First-principles data

| crystal | space group | case | method | remark | conduction-band effective mass [m0] |
|---|---|---|---|---|---|
| C4H6N4O3S2 | P-1 | - | rVV10 | - | 2.69 |
| PbMg4S3Se2 | Imm2, #44 | lattice parameters set to PbCd4S3Se2 values | PBEsol | - | 1.21 |
| Rb2CuAuI6 | I4/mmm, #139 | - | PBEsol | - | 0.26 |
| wurtzite-derived Mg2PN3 | - | -2.4% isotropic strain within the (100) plane | r2SCAN | - | 0.42 |
| AlBiO3 | C2/m, #12 | +2% isotropic strain within the (001) plane | r2SCAN | - | 0.74 |
| CsKNa2Zn4P4 | I4mm, #107 | - | r2SCAN | - | 0.16 |
| GaAl2P2As | P3m1, #156 | - | TPSS | - | 0.40 |
| In4Ga2Se5S | P3m1, #156 | - | LDA | - | 0.09 |
| ScAgCr2O8 | I-4m2, #119 | 8 GPa | HSE06 | - | 1.20 |
| Te2O2SeS | Pm, #6 | +2% isotropic strain within the (001) plane | LDA | - | 0.27 |
| MgHCl | P6_3/mmc, #194 | +1.5% isotropic strain within the (11-20) plane | r2SCAN | - | 0.43 |
| CaPdO3 | P6_3mc, #186 | - | PBEsol | doubtful | 3.23 |
| perfluoromethane phase II | - | 4 GPa | HSE06+D3 | - | 0.63 |
| C2H6Hg | P2_1/c, #14 | 1.5 GPa | rev-vdW-DF2 | - | 0.84 |
| NaCaCoH6 | F-43m, #216 | lattice parameters set to NaSrCoH6 values | SCAN | - | 0.75 |
| MgHg3S4 | R3m | - | r2SCAN+rVV10 | - | 0.05 |
| WSe2 (tungsten(IV) selenide) | P-6m2, #187 | +1.5% isotropic strain within the (0001) plane | GFN1-xTB (tight binding) | doubtful: it relaxed to a cell whose proportions differ from the given one's by over 8% | 0.71 |
| Y2ScInO6 | R-3, #148 | - | r2SCAN | - | 0.46 |
| B1 aluminium nitride | - | +1.5% uniaxial deformation along [001], cell otherwise fixed | r2SCAN | - | 0.39 |
| Tl5HF4 | C2/m | on the lattice of Cs5HF4 | PBEsol | - | 0.73 |
| wurtzite lithium bromide | P6_3mc, #186 | 4.5 GPa | LDA | - | 0.38 |
| C8H8Br4 | P2_1/c, #14 | - | rVV10 | doubtful | 2.24 |
| GeSe2 (germanium(IV) selenide) | I-42d, #122 | 6 GPa | mBJ | - | 0.42 |
| Sn4TeS7 | P3m1 | +3% biaxial strain in the (0001) plane | r2SCAN-L | - | 0.50 |